Simulation summary

With rev-vdW-DF2, we obtain for SiBr adsorbed on Si-terminated ZrSi2(021) (axes c < a < b) (remark: this method missed its lab check) a ΔE_form with SiH4, HBr and H2 gases as the energy reference of -1.78 eV.